Computed values

- Rh7Te (space group Fm-3m): DFT (r2SCAN) volume per atom 14.4 Å³ per atom